Computed values

amorphous oxide with a metal composition of In:Ga:Zn = 1:2:1, O atom (bonded to 1 In, 2 Ga and 1 Zn; 3.51 Å from the defect) at an O vacancy holding one H (charge +1; as H on metal; the missing O was bonded to 1 In and 2 Zn; nearest metals Zn at 1.9 Å, In at 1.9 Å, Zn at 1.9 Å, Ga at 3.5 Å and Ga at 3.7 Å); DFT-r2SCAN (remark: such values missed their lab check; a learned potential made the glass; includes a lasting rearrangement of the glass); ¹⁷O quadrupolar coupling constant C_Q: -2.08 MHz; electric field gradient asymmetry parameter: 0.68
amorphous In-Ga mixed oxide with a molar In-to-Ga ratio of 2:1, H atom (neighbours In at 1.88 Å (which has 5 O), In at 2.07 Å (5 O); nearest O at 2.55 and 2.58 Å) at an O vacancy holding one H (charge -1; as H on metal; the missing O was bonded to 4 In; nearest metals In at 2.1 Å, In at 2.2 Å, In at 2.3 Å, In at 2.4 Å and Ga at 2.7 Å); HSE06 on r2SCAN geometries (remark: such values missed their lab check, which had only other elements; a learned potential made the glass; it may ionize in a larger cell; metals trap two of the electrons, and in HSE06 such forms are almost never as stable as charge +1; the sign means little, as η is near 1); NQCC C_Q for ²H: 0.033 MHz; electric field gradient asymmetry parameter: 0.98